| Compound | Space group | System | Method | Remark | Net spin moment of the cell [μB] | Largest spin moment on one atom [μB] |
|---|---|---|---|---|---|---|
| orthorhombic ordered Ga₀.₇₅Al₀.₂₅P₀.₅As₀.₅ | Cmm2 | neutral gallium-on-arsenic antisite, supercell of 32 atoms | mBEEF | doubtful: the moment doesn't fit the electron count, so bands are partly filled on this k-mesh | 1.245 | 0.215 |